Simulation summary

Q: What does r²SCAN give for AgScS2 [R3m]?
A: The nearest-neighbour Sc–S distance is 2.59 Å and the nearest-neighbour Ag–S distance is 2.81 Å.

Task: estimate the r²SCAN result for BeNa2PH [P2_1/m].
Answer: nearest-neighbour Be–H distance 1.47 Å, nearest-neighbour Be–P distance 2.10 Å and nearest-neighbour Na–H distance 2.26 Å

Task: estimate the r²SCAN result for YAu4Sb [F-43m].
Answer: Au–Au nearest-neighbor distance 2.80 Å, nearest-neighbour Au–Sb distance 3.29 Å and nearest-neighbour Y–Au distance 3.29 Å

Q: What does r²SCAN give for Zn3PdSc [Pm-3m]?
A: The nearest-neighbour Pd–Zn distance is 2.60 Å, the Zn–Zn nearest-neighbor distance is 2.71 Å and the nearest-neighbour Sc–Zn distance is 2.83 Å.

Task: estimate the r²SCAN+rVV10 result for Ta3SeI7 [P6_3mc].
Answer: nearest-neighbour Ta–Se distance 2.53 Å and nearest-neighbour Ta–I distance 2.73 Å

Q: What does r²SCAN give for Ag5SbSe5 [C2/m]?
A: The nearest-neighbour Ag–Se distance is 2.58 Å and the nearest-neighbour Sb–Se distance is 2.72 Å.

Q: What does r²SCAN give for SnTiPd2 [P4/mmm]?
A: The Pd–Pd nearest-neighbor distance is 2.68 Å, the nearest-neighbour Pd–Ti distance is 2.73 Å and the nearest-neighbour Pd–Sn distance is 2.90 Å.

Task: estimate the r²SCAN result for TiHf5 [P-62m].
Answer: nearest-neighbour Hf–Ti distance 3.06 Å and Hf–Hf nearest-neighbor distance 3.08 Å